Computed values

With r2SCAN meta-GGA, we obtain for an extra Ba atom in porous organosilicate dielectric (SiCOH) with 2 CH3 : 3 Si (ε_F = E_g/2, referenced to the VBM) (remark: not checked against measurements; the glass is a bond-switching model) a most stable charge state of 2 e.
Calculations on an In atom (in CH4InO; bonded to O and C, and to 2 O of the surface) of the adsorbed product of the step O-InMe2* + H2O → O-InMe(OH)* + CH4 (earlier: InMe3 binds at O-H and loses Me as CH4) on hydroxyl-terminated bixbyite In2O3(111) with 3.4 bridging OH groups per square nanometer (at a coverage of 0.56/nm²) with PBEsol ΔSCF on r2SCAN+rVV10 geometries (remark: not checked against measurements; the product may have lower forms) yield a core-level In 3d5/2 binding-energy shift (relative to In bonded to 3 C in gaseous InMe3) of -1.29 eV.